Calculations on silver chromium oxide (Ag$_{2}$CrO$_{2}$) in P-3m1, #164 with PBEsol yield a density of states within about 0.4 eV of the Fermi level of 0.432 states/eV per atom, a spin polarisation near the Fermi level of 86.47 % and a largest spin moment on one atom of 2.296 μB. With r2SCAN, we obtain for a neutral Nb monovacancy (V$_{Nb}$) (8-fold site) in niobium telluride (Nb$_{2}$Te$_{3}$) in P2$_{1}$/m, #11 (calculated in a cell of 30 atoms) a density of states within about 0.4 eV of the Fermi level of 0.503 states/eV per atom.